Computed values

low-density amorphous structure of InGaZnO4 at 5.24 grams per cubic centimetre, O atom (bonded to 1 In, 1 Ga and 1 Zn; 3.07 Å from the defect) at an O vacancy holding two H (charge 0; as two H on metals; the missing O was bonded to 2 In and 2 Zn; nearest metals In at 1.9 Å, In at 2.2 Å, Zn at 2.3 Å, Zn at 2.3 Å and Ga at 3.4 Å); r2SCAN meta-GGA (remark: such values missed their lab check; a learned potential made the glass); quadrupole coupling C_Q of ¹⁷O: -4.60 MHz; field-gradient asymmetry η: 0.73
am-Ga2O3, O atom (bonded to 3 Ga at 1.83 to 1.92 Å), defect-free, melt-quenched sample 2; HSE06 on r2SCAN geometries (remark: such values missed their lab check; a learned potential made the glass); quadrupole coupling C_Q of ¹⁷O: 5.40 MHz
amorphous In-Zn-O with In:Zn = 1:1, O atom (bonded to 1 In and 3 Zn at 1.88 to 2.34 Å), defect-free, melt-quenched sample 2; LAK on r2SCAN geometries (remark: such values missed their lab check; a learned potential made the glass); quadrupole coupling C_Q of ¹⁷O: -1.64 MHz
amorphous In-Ga-O with In:Ga = 1:1, O atom (bonded to 3 In and 1 Ga at 1.85 to 2.49 Å), defect-free, melt-quenched sample 3; LAK on r2SCAN geometries (remark: such values missed their lab check; a learned potential made the glass); quadrupole coupling C_Q of ¹⁷O: -3.29 MHz
a-InGaZnO (In:Ga:Zn = 2:2:1), O atom (bonded to 1 In, 1 Ga and 1 Zn at 1.84 to 2.11 Å), defect-free, melt-quenched sample 8; r2SCAN with semicore states (remark: such values missed their lab check; a learned potential made the glass); quadrupole coupling C_Q of ¹⁷O: 4.70 MHz
amorphous In-Ga-Zn oxide (In:Ga:Zn = 1:3:2), O atom (bonded to 2 Ga and 2 Zn; 3.24 Å from the defect) at interstitial H (charge -1; as H on metal; nearest metals Zn at 1.9 Å, In at 1.9 Å, Ga at 2.6 Å, In at 2.8 Å and Zn at 2.8 Å); HSE06 on r2SCAN geometries (remark: such values missed their lab check; a learned potential made the glass; usually not the lowest form at this charge; includes a lasting rearrangement of the glass); quadrupole coupling C_Q of ¹⁷O: 2.95 MHz
amorphous Ga-Zn-O with Ga:Zn = 5:1, O atom (bonded to 3 Ga at 1.87 to 2.00 Å), defect-free, melt-quenched sample 2; HSE06 on r2SCAN geometries (remark: such values missed their lab check; a learned potential made the glass); quadrupole coupling C_Q of ¹⁷O: 5.77 MHz
a-InGaZnO (In:Ga:Zn = 3:1:1), O atom (bonded to 2 In and 2 Ga; 3.75 Å from the defect) at interstitial H (charge -1; as a hydroxyl; nearest metals In at 2.7 Å, In at 2.7 Å, In at 3.0 Å, In at 3.3 Å and In at 3.5 Å); HSE06 on r2SCAN geometries (remark: such values missed their lab check; a learned potential made the glass; it may ionize in a larger cell; metals trap two of the electrons, and in HSE06 such forms are almost never as stable as charge +1); quadrupole coupling C_Q of ¹⁷O: 2.16 MHz
a-InGaZnO (In:Ga:Zn = 1:2:1), O atom (bonded to 1 In and 2 Ga at 1.86 to 2.30 Å), defect-free, melt-quenched sample 1; LAK on r2SCAN geometries (remark: such values missed their lab check; a learned potential made the glass); quadrupole coupling C_Q of ¹⁷O: 4.62 MHz
a-InGaZnO (In:Ga:Zn = 2:1:1), O atom (bonded to 2 In, 1 Ga and 1 Zn; 2.76 Å from the defect) at interstitial H (charge -1; as H on metal; nearest metals In at 1.8 Å, In at 2.3 Å, Zn at 2.4 Å, Zn at 3.0 Å and Zn at 3.1 Å); LAK on r2SCAN geometries (remark: such values missed their lab check; a learned potential made the glass; usually not the lowest form at this charge); quadrupole coupling C_Q of ¹⁷O: -3.10 MHz
amorphous In-Ga-O with In:Ga = 2:1, O atom (bonded to 3 In; 3.15 Å from the defect) at an O vacancy (charge 0; the missing O was bonded to 2 In and 1 Ga; nearest metals In at 1.7 Å, In at 1.7 Å, Ga at 2.6 Å, Ga at 3.1 Å and Ga at 3.3 Å); LAK on r2SCAN geometries (remark: such values missed their lab check; a learned potential made the glass; it may ionize in a larger cell); quadrupole coupling C_Q of ¹⁷O: 3.50 MHz
a-InGaZnO (In:Ga:Zn = 2:1:2), O atom (bonded to 2 In and 1 Zn at 2.00 to 2.10 Å), defect-free, melt-quenched sample 1; r2SCAN meta-GGA (remark: such values missed their lab check; a learned potential made the glass); quadrupole coupling C_Q of ¹⁷O: -3.12 MHz; field-gradient asymmetry η: 0.36
amorphous In-Ga-Zn oxide (In:Ga:Zn = 1:1:2), O atom (bonded to 1 In and 3 Zn at 1.94 to 2.25 Å), defect-free, quenched sample 3; LAK on r2SCAN geometries (remark: such values missed their lab check; a learned potential made the glass); quadrupole coupling C_Q of ¹⁷O: -1.43 MHz
a-InGaZnO (In:Ga:Zn = 4:2:3), O atom (bonded to 2 In and 2 Zn; 3.89 Å from the defect) at interstitial H (charge -1; as H on metal; nearest metals In at 2.0 Å, In at 2.0 Å, In at 2.3 Å, Zn at 3.0 Å and Zn at 3.0 Å); LAK on r2SCAN geometries (remark: such values missed their lab check; a learned potential made the glass; usually not the lowest form at this charge; includes a lasting rearrangement of the glass); quadrupole coupling C_Q of ¹⁷O: -1.66 MHz
a-InGaZnO (In:Ga:Zn = 3:1:2), O atom (bonded to 2 In and 1 Ga; 2.90 Å from the defect) at an O vacancy holding two H (charge 0; as two H on metals; the missing O was bonded to 4 In; nearest metals In at 1.9 Å, In at 2.2 Å, In at 2.4 Å, In at 2.4 Å and Ga at 3.4 Å); HSE06 on r2SCAN geometries (remark: such values missed their lab check; a learned potential made the glass); quadrupole coupling C_Q of ¹⁷O: 5.39 MHz
amorphous In-Zn-O with In:Zn = 1:5, O atom (bonded to 1 In and 3 Zn; 3.19 Å from the defect) at interstitial H (charge -1; as H on metal; nearest metals Zn at 1.6 Å, Zn at 1.7 Å, Zn at 2.7 Å, Zn at 2.8 Å and In at 2.8 Å); HSE06 on r2SCAN geometries (remark: such values missed their lab check; a learned potential made the glass; usually not the lowest form at this charge); quadrupole coupling C_Q of ¹⁷O: -1.22 MHz
amorphous In-Zn oxide (In:Zn = 1:2), O atom (bonded to 2 In and 2 Zn at 2.00 to 2.33 Å), defect-free, quenched sample 1; LAK on r2SCAN geometries (remark: such values missed their lab check; a learned potential made the glass); quadrupole coupling C_Q of ¹⁷O: 2.23 MHz
amorphous In-Ga-Zn oxide (In:Ga:Zn = 10:1:1), O atom (bonded to 3 In and 1 Zn; 3.27 Å from the defect) at an O vacancy (charge 0; the missing O was bonded to 2 In and 1 Zn; nearest metals In at 1.7 Å, In at 1.9 Å, Zn at 2.1 Å, In at 3.4 Å and In at 3.5 Å); HSE06 on r2SCAN geometries (remark: such values missed their lab check; a learned potential made the glass; it may ionize in a larger cell); quadrupole coupling C_Q of ¹⁷O: 2.24 MHz
a-InGaZnO (In:Ga:Zn = 1:3:6), O atom (bonded to 2 In and 1 Ga; to 2 In, 1 Ga and 1 Zn without the defect; 3.76 Å from the defect) at interstitial H (charge -1; as a hydroxyl; nearest metals Ga at 2.4 Å, Zn at 2.6 Å, In at 2.7 Å, In at 2.7 Å and Zn at 3.0 Å); LAK on r2SCAN geometries (remark: such values missed their lab check; a learned potential made the glass; metals trap two of the electrons, and in HSE06 such forms are almost never as stable as charge +1); quadrupole coupling C_Q of ¹⁷O: 4.79 MHz
a-InGaZnO (In:Ga:Zn = 2:3:1), O atom (bonded to 1 In, 2 Ga and 1 Zn at 1.85 to 2.29 Å), defect-free, melt-quenched sample 2; HSE06 on r2SCAN geometries (remark: such values missed their lab check; a learned potential made the glass); quadrupole coupling C_Q of ¹⁷O: -2.46 MHz
a-InGaZnO (In:Ga:Zn = 3:2:1), O atom (bonded to 1 In, 1 Ga and 2 Zn; 2.88 Å from the defect) at interstitial H (charge +1; as a hydroxyl; nearest metals Zn at 2.4 Å, Ga at 2.5 Å, In at 2.6 Å, In at 2.9 Å and Ga at 3.0 Å); HSE06 on r2SCAN geometries (remark: such values missed their lab check; a learned potential made the glass); quadrupole coupling C_Q of ¹⁷O: -2.71 MHz
amorphous In-Ga oxide (In:Ga = 1:2), O atom (of a hydroxyl; neighbours Ga at 2.09 Å (which has 5 O), In at 2.22 Å (6 O), Ga at 2.30 Å (5 O); H at 0.978 Å; 0.98 Å from the defect) at interstitial H (charge -1; as a hydroxyl; nearest metals Ga at 2.5 Å, In at 2.6 Å, Ga at 2.6 Å, In at 2.8 Å and Ga at 2.9 Å); LAK on r2SCAN geometries (remark: such values missed their lab check; a learned potential made the glass; metals trap two of the electrons, and in HSE06 such forms are almost never as stable as charge +1; includes a lasting rearrangement of the glass); quadrupole coupling C_Q of ¹⁷O: -5.05 MHz; field-gradient asymmetry η: 0.61
amorphous In-Ga-O with In:Ga = 3:1, O atom (bonded to 3 In at 2.06 to 2.10 Å), defect-free, melt-quenched sample 1; r2SCAN meta-GGA (remark: such values missed their lab check; a learned potential made the glass); quadrupole coupling C_Q of ¹⁷O: 6.05 MHz; field-gradient asymmetry η: 0.54
amorphous In-Zn-O with In:Zn = 5:1, O atom (bonded to 2 In and 2 Zn; 3.80 Å from the defect) at an O vacancy holding one H (charge +1; as H on metal; the missing O was bonded to 3 In and 1 Zn; nearest metals In at 2.0 Å, Zn at 2.5 Å, In at 2.6 Å, In at 2.8 Å and In at 3.0 Å); r2SCAN meta-GGA (remark: such values missed their lab check; a learned potential made the glass); quadrupole coupling C_Q of ¹⁷O: -3.04 MHz; field-gradient asymmetry η: 0.71